Computed values

Compound & Method & Remark & Surface reaction energy ΔE, each adsorbate in its own cell [eV] \\
\hline
the reaction SiH3SiH2* → SiH3* + SiH2* on Si-terminated NiSi2(111) & r2SCAN+rVV10//rev-vdW-DF2 & not checked against measurements & -0.34 \\
decomposition of surface-bound CH$_{3}$C(C)C to surface-bound CH$_{2}$C(C)C and hydrogen adatom on Ni(111) & RPBE//rev-vdW-DF2 & not checked against measurements & 0.70 \\